{"compound": "GaB₂NSb₂", "space_group": "P3m1, No. 156", "method": "r2SCAN", "volume [Å³/atom]": 16.3}